{"formula": "bilayer of WSSe (S-W-Se from the bottom) with its upper layer shifted 1/6 of the cell's long diagonal from AbA AbA stacking", "case": "sites lettered from the bottom, anions in capitals, AbA BcB is at 1/3", "xc": "r2SCAN+rVV10", "remark": "not checked against measurements", "energy difference ΔE with respect to the AbA BcB stacking order [meV per unit cell]": 44.37, "vertical distance between the nearest atomic planes of adjacent layers [Å]": 3.542, "change in electrostatic potential from the bottom vacuum to the top vacuum [mV]": 1370.2}
{"formula": "InGaZnO4 with an amorphous structure", "case": "Zn atom (neighbours O at 1.95, 2.00, 2.11, 2.16 and 2.17 Å; nearest metal In at 3.16 Å; 4.5 Å from the defect) at interstitial H (charge 0; as H on metal; nearest metals Zn at 1.8 Å, Zn at 2.4 Å, Ga at 2.4 Å, In at 2.5 Å and In at 2.9 Å)", "xc": "LAK on r2SCAN geometries", "remark": "a learned potential made the glass; the isotropic part lacks core polarization; this form is never the stable one in HSE06", "zinc-67 isotropic hyperfine constant [MHz]": -3.2, "principal ⁶⁷Zn HFCC (smallest in magnitude) [MHz]": -0.7, "principal value of A(⁶⁷Zn) with the second-largest magnitude [MHz]": -3.8, "⁶⁷Zn hyperfine coupling Azz (largest-magnitude principal value) [MHz]": -5.1}
{"formula": "a-SiO2 slab with 4.1 surface OH per nm²", "case": "reaction [C2H3O2]* + Hf(NMe2)4 → NMe2* + [C2H3O2]Hf(NMe2)3 (Hf(NMe2)4 = tetrakis(dimethylamido)hafnium) at a full inhibitor layer of acetic acid (bound by AcOH + OH* → C2H3O2* + H2O; 3.4 per nm²), less one molecule per cell,, 1.45 nm² of surface per supercell", "xc": "rev-vdW-DF2//r2SCAN+rVV10", "remark": "not checked against measurements; an unconfirmed saddle; one patch of a glass that a learned potential made; the slab has a lower form", "ΔE‡ relative to the separated reactants [eV]": -0.39, "activation barrier from the adsorbed state [eV]": 0.39}
{"formula": "Si(111) capped by a monolayer of H, one on each topmost Si", "case": "etch step (*Si)SiH2Cl → *SiH + SiHCl(g) (SiHCl leaving), periodic surface cell, 1.15 nm² in area", "xc": "ωB97M-V//r2SCAN+rVV10", "remark": "r2SCAN+rVV10 missed its lab check on desorption", "ΔE_rxn (to separated products) [eV]": 2.28}
{"formula": "h-BN", "case": "Ba_B", "xc": "DD-RSH-CAM", "remark": "this charge state isn't settled", "d_min(Ba–N), q = +2 [Å]": 2.54, "Ba dopant offset from the lattice site at q = +2 [Å]": 1.38, "d_min(Ba–N), q = +1 [Å]": 2.43, "Ba dopant offset from the lattice site at q = +1 [Å]": 1.36, "d_min(Ba–N), q = 0 [Å]": 2.43, "Ba dopant offset from the lattice site at q = 0 [Å]": 1.35}
{"formula": "bond scission in MoO(HCl)(NH2)* to give MoO(NH2)* and HCl* on a β-Mo2N(001) slab terminated by Mo and N atoms", "xc": "rev-vdW-DF2", "remark": "this method puts whole depositions too far uphill", "ΔrE for separately adsorbed species [eV]": -0.84}
{"formula": "bare (0001) face of ruthenium", "case": "bis(ethylcyclopentadienyl)ruthenium adsorbed on a full inhibitor layer of hexafluoroacetylacetone (enol) (bound by Hhfac → C5HO2F6* + ½ H2; 2.5 per nm²), less one molecule per cell,, 1.57 nm² of surface per supercell", "xc": "optB88-vdW//r2SCAN+rVV10", "remark": "not checked against measurements", "adsorption energy of the intact molecule, negative when bound [eV]": -1.31}
{"formula": "gaseous WI", "case": "name: tungsten monoiodide", "xc": "r2SCAN-D4//ωB97X-D3(BJ)", "remark": "not checked against measurements; includes a large, rough spin-orbit shift; probably a little low, as the bonds to iodine come out too short", "vertical EA [eV]": 1.32}